When the gas-phase silylation reaction Ti(CH3CH(CH3)O)4 + Si2H6 → Ti(CH3CH(CH3)O)3(SiH3) + SiH3OCH(CH3)2 is calculated with ωB97X-D3(BJ), the r(Ti–Si) for the bond formed in the first product is 2.54 Å, the Mayer bond index for the Ti-Si bond formed in the first product is 0.88, the Hirshfeld charge q(Ti) in the first product is 0.49 e, the newly formed Si–O bond distance in product 2 is 1.64 Å, the Si-O Mayer BO (bond formed, product 2) is 1.13 and the Hirshfeld charge at the Si center of the second product is 0.37 e.